DFT results

Within PET-OMat-S (machine-learned potential), tetragonal Ca2NbWO6 in #83 (external pressure of 8 GPa) is found to have a volume of 12.4 Å³/atom.
Within PBEsol, Ti3Mo5 in C2/m is found to have a volume of 15.3 Å³/atom.
orthorhombic Ni3Ag2CuSn2 in #25 ((001) in-plane biaxial strain of +1%) was studied in PBEsol, where its volume equals 14.5 Å³/atom.
Within r2SCAN, hexagonal ordered Sn0.5Si0.5O2 in #186 is found to have a volume of 22.2 Å³/atom.
rhombohedral GaAl6N7 in #160 ((0001) in-plane biaxial strain of +0.5%) was studied in PBEsol, where its volume equals 10.7 Å³/atom.
Within GFN1-xTB (tight binding), In3Ga2Al2P7 in R3m (+2.4% biaxial strain in the (10-10) plane) is found to have a volume of 24.3 Å³/atom.
Within PBEsol, orthorhombic Fe3IrPt3Ni5 in #47 is found to have a volume of 12.3 Å³/atom.
Within PBE, monoclinic InAlO3 in #8 ((010) in-plane biaxial strain of +2%) is found to have a volume of 12.0 Å³/atom.